Simulation summary

- single Br atom on free-standing 1H-WS₂ (monolayer), two S vacancies, one per face, at the shortest possible distance, at the top of the permeation barrier: rev-vdW-DF2 on r2SCAN+rVV10 geometries (remark: bonds of the sheet break open; new bonds form within the sheet; an electronic state is unsure) total m_spin 1 Bohr magnetons
- interstitial H near the interfaces of the Hf₀.₅Zr₀.₅O₂/SiO₂/Si(001) structure, 3.1 Å into the amorphous Hf0.5Zr0.5O2 from interface 2, the first interface of SiO2 with Hf0.5Zr0.5O2, bonded to 1 O at charge +1, bonded to 2 Hf + 1 Zr at charge -1: HSE06 (remark: one site in one model) net spin moment, q = +1 0.00 Bohr magnetons, shortest bond length of the H atom, to O, charge state +1 0.975 Å, IAO charge on the hydrogen atom (q = +1) 0.37 e
- O vacancy with 2 N in place of 2 O beside it near the interface of orthorhombic HfO2(100) on amorphous SiO2, 0.3 Å from interface 1, on the orthorhombic HfO₂ side: HSE06 (remark: one site in one model; the defect moves or rebonds away from this site) net spin moment, q = -1 1 Bohr magnetons, maximum on-site spin moment from Hirshfeld partitioning, on Si, charge state -1 0.31 Bohr magnetons
- Si dangling bond (backed by two Si and one O) with added S near the interface of SiO2 on Si0.75Ge0.25(001) strained to Si, at a depth of 0.8 Å in the Si₀.₇₅Ge₀.₂₅ from interface 2: HSE06 (remark: one site in one model; the passivant also bonds to other atoms) net spin moment, q = -1 0.00 Bohr magnetons, shortest bond length of the S atom, to Si, charge state -1 2.124 Å, IAO charge on the sulfur atom (q = -1) -0.45 e
- nitrogen vacancy with an added oxygen atom near the interface of HfO₂ deposited on GaN(0001), Ga-face GaN(0001)/HfO₂, interface no. 1, 1.5 Å on the GaN side: HSE06 (remark: one site in one model) net spin moment, q = 0 1 Bohr magnetons, shortest bond length of the O atom, to Ga, charge state 0 1.963 Å, IAO charge on the oxygen atom (q = 0) -0.72 e, maximum on-site spin moment from Hirshfeld partitioning, on Ga, charge state 0 0.23 Bohr magnetons
- N on O's site near the interface of SiO2 on Si(001), 5.5 Å deep in the a-SiO₂ layer measured from interface 2, bonded to 2 Si: HSE06 (remark: one site in one model) net spin moment, q = -1 0.00 Bohr magnetons, shortest bond length of the N atom, to Si, charge state -1 1.613 Å, IAO charge on the nitrogen atom (q = -1) -1.24 e
- nitrogen vacancy with an added fluorine atom near the interface of Al₂O₃ deposited on GaN(0001), N-face GaN(0001̄)/Al₂O₃, interface no. 2, 6.2 Å on the GaN side: HSE06 (remark: one site in one model) net spin moment, q = +2 0.00 Bohr magnetons, shortest bond length of the F atom, to Ga, charge state +2 2.190 Å, IAO charge on the fluorine atom (q = +2) -0.44 e
- substitutional hafnium (Hf_In) near the interface in an amorphous HfO₂-on-In₃GaZn₂O₈ stack, both layers amorphous, 0.8 Å deep in the a-In₃GaZn₂O₈ layer measured from interface 2, bonded to 6 O: HSE06 (remark: one site in one model) net spin moment, q = +1 0.00 Bohr magnetons, shortest bond length of the Hf atom, to O, charge state +1 2.045 Å, IAO charge on the hafnium atom (q = +1) 1.61 e
- interstitial H inside the layer in free-standing monolayer 1T-PtS2: HSE06 (remark: the same atoms are lower as another defect; such sites, shapes and spins missed their lab check) total spin moment, charge state -1 0.0 Bohr magnetons, d_min(H–S) in charge state -1 1.37 Å, net Bader charge of H in the -1 charge state 0.12 e
- O vacancy near the interface of a-Al₂O₃ on In₂O₃(001) in the bixbyite (Ia-3) structure, interface 2, 2.5 Å deep in bixbyite In₂O₃, In coordination 4: HSE06 (remark: one site in one model) net spin moment, q = +2 0.00 Bohr magnetons, shortest In-In distance across the vacancy in charge state +2 3.53 Å
- hydrogen interstitial near the heterointerface of an amorphous La₂O₃ film on amorphous HfO₂, within amorphous HfO₂, 5.2 Å off interface 1, attached to 1 O in charge state q = +1, to 3 Hf in charge state q = -1: HSE06 (remark: one site in one model; the H stays a proton, with its electrons on the stack's own atoms) net spin moment, q = 0 1 Bohr magnetons, shortest bond length of the H atom, to O, charge state 0 1.074 Å, IAO charge on the hydrogen atom (q = 0) 0.22 e, maximum on-site spin moment from Hirshfeld partitioning, on Hf, charge state 0 0.35 Bohr magnetons
- a Si vacancy with added 2 H near the interface of Si2N2O on Si(001), 3.5 Å into the Si from interface 1: HSE06 (remark: one site in one model; a broken-symmetry spin state) net spin moment, q = 0 0.00 Bohr magnetons, maximum on-site spin moment from Hirshfeld partitioning, on Si, charge state 0 -0.53 Bohr magnetons
- Ge dangling bond (backed by two Si and one Ge) with added SH near the interface of SiO2 on relaxed Si0.25Ge0.75(001), at a depth of 1.4 Å in the Si₀.₂₅Ge₀.₇₅ from interface 1: HSE06 (remark: one site in one model; its depth differs with its charge) net spin moment, q = 0 0.00 Bohr magnetons
- Si dangling bond (backed by two Si and one O) with added O near the interface of HfO2/SiO2 on Si(001), 0.6 Å into the silicon from its upper (001) interface with SiO₂ (interface 1): HSE06 (remark: one site in one model; the passivant also bonds to other atoms) net spin moment, q = -1 0.00 Bohr magnetons, shortest bond length of the O atom, to Si, charge state -1 1.596 Å, IAO charge on the oxygen atom (q = -1) -0.90 e
- N dangling bond (backed by two Si) with O in place of the N near the interface of Si₃N₄ on the polar faces of GaN, 2.5 Å from the N-face GaN (0001̄) interface (interface 2) into the amorphous Si₃N₄: HSE06 (remark: one site in one model) net spin moment, q = +2 0.00 Bohr magnetons, shortest bond length of the O atom, to N, charge state +2 1.469 Å, IAO charge on the oxygen atom (q = +2) -0.55 e
- As vacancy near the interface of pseudomorphic In₀.₅Ga₀.₅P on GaAs(001), d = 4.9 Å from interface 1 into GaAs, NN: 4 Ga: HSE06 (remark: one site in one model) net spin moment, q = +1 0.00 Bohr magnetons, shortest Ga-Ga distance across the vacancy in charge state +1 2.95 Å
- an O vacancy with added N near the interface of amorphous Al2O3 on amorphous InGaZn4O7, 2.2 Å into the amorphous InGaZn4O7 from interface 1: HSE06 (remark: one site in one model; the defect moves or rebonds away from this site) net spin moment, q = +5 0.00 Bohr magnetons, shortest bond length of the N atom, to O, charge state +5 1.232 Å, IAO charge on the nitrogen atom (q = +5) 0.25 e
- Si on C's site near the interface of nitrided SiO2 on the polar faces of 4H-SiC, 3.8 Å into the 4H-SiC from interface 1, the Si face, (0001), of 4H-SiC against nitrided SiO2, at a site bonded to 4 Si: HSE06 (remark: one site in one model) net spin moment, q = +1 1 Bohr magnetons, distance from the Si atom to its nearest bonded neighbour, Si, charge state +1 2.178 Å, IAO charge on the silicon atom (q = +1) -0.11 e, maximum on-site spin moment from Hirshfeld partitioning, on Si, charge state +1 0.22 Bohr magnetons
- a Ga vacancy with added H near the interface of SiO2 on the polar faces of GaN, 3.3 Å into the GaN from interface 1, the Ga face, (0001), of GaN against SiO2: HSE06 (remark: one site in one model; the defect moves or rebonds away from this site) net spin moment, q = +3 1 Bohr magnetons, shortest bond length of the H atom, to N, charge state +3 1.029 Å, IAO charge on the hydrogen atom (q = +3) 0.29 e, maximum on-site spin moment from Hirshfeld partitioning, on N, charge state +3 0.51 Bohr magnetons
- an O vacancy near the interface of amorphous SiO2 on monolayer MoS2, 5.1 Å into the amorphous SiO2 from interface 1, at a site bonded to 2 Si: HSE06+D3(BJ) (remark: one site in one model) net spin moment, q = +1 1 Bohr magnetons, shortest Si-Si distance across the vacancy in charge state +1 3.51 Å, maximum on-site spin moment from Hirshfeld partitioning, on Si, charge state +1 0.61 Bohr magnetons
- V_Ga close to the interface of Al₂O₃ on the Ga-terminated (001) face of GaAs, 3.2 Å from interface 1 toward the GaAs bulk, top cation-terminated (001) GaAs/Al₂O₃ boundary, bonds to 4 As: HSE06 (remark: one site in one model; the defect moves or rebonds away from this site) net spin moment, q = +1 0.00 Bohr magnetons, shortest As-As distance across the vacancy in charge state +1 2.48 Å
- W on Hf's site near the interface of amorphous HfO2 on monolayer WS2, 2.2 Å into the amorphous HfO2 from interface 1, at a site bonded to 7 O: HSE06+D3(BJ) (remark: one site in one model; the defect moves or rebonds away from this site) net spin moment, q = -2 0.00 Bohr magnetons, shortest bond length of the W atom, to H, charge state -2 1.734 Å, IAO charge on the tungsten atom (q = -2) 1.37 e, maximum on-site spin moment from Hirshfeld partitioning, on W, charge state -2 0.21 Bohr magnetons
- a Si vacancy with added 3 H near the interface of pseudomorphic Si0.5Ge0.5 on Si(001), 3.4 Å into the Si from interface 1: HSE06 (remark: one site in one model) net spin moment, q = +1 0.00 Bohr magnetons
- vacant oxygen site near the boundary between amorphous SiO₂ and the (010) face of β-phase Ga₂O₃, 5.8 Å deep in the a-SiO₂ layer measured from interface 1, bonded to 2 Si: HSE06 (remark: one site in one model) net spin moment, q = +1 1 Bohr magnetons, shortest Si-Si distance across the vacancy in charge state +1 3.70 Å, maximum on-site spin moment from Hirshfeld partitioning, on Si, charge state +1 0.65 Bohr magnetons